With r2SCAN+rVV10, we obtain for butyl(dimethylamino)dimethylsilane adsorbed on a-HfO2 (6.7 OH/nm²) (slab cell with a surface area of 1.19 nm²) (remark: crowded by its periodic images; one patch of a glass that a learned potential made) a minimum interatomic distance between N of the adsorbed molecule and Hf of the substrate surface of 2.69 Å, a maximum Si-N bond strain in the molecule on adsorption of 5 % and a total Bader charge of the adsorbed molecule of 0.02 e.